Within HSE06-D3(BJ)//r2SCAN+rVV10, the etch step (*Si)3Si(OH) + HBr(g) → (*Si)3SiBr + H2O(g) (HBr replacing OH) on OH-terminated Si(111) (one OH per top-layer Si) (cell area 1.15 nm²) (remark: r2SCAN+rVV10 missed its lab check on barriers; a higher saddle may lie on the way; the saddle covers only a later part of the step) is found to have a forward barrier from the starting geometry of the path of 0.58 eV and a ΔE_TS vs. isolated reactants of -0.08 eV. Within rev-vdW-DF2//r2SCAN+rVV10, the etch step (*O)3SiF + HCl(g) → (*O)2SiClF + *OH (HCl breaking the Si-O back bond) on amorphous SiO2 surface with an OH density of 4.1 nm⁻² (bonded neighbors of one Si in the initial state: F (1.59 Å), O (1.60 Å), O (1.63 Å), O (1.63 Å), lateral cell area 1.45 nm²) (remark: r2SCAN+rVV10 missed its lab check on barriers; one patch of a glass that a learned potential made; one site of one small amorphous model; the reference surface relaxed to a lower form; the surface is metastable, as it has a lower form) is found to have an activation energy from the adsorbed state of 1.39 eV, a ΔE_TS (relative to the separated reactants) of 0.97 eV and a transition-state energy relative to the final state, E_TS − E_FS of 1.43 eV.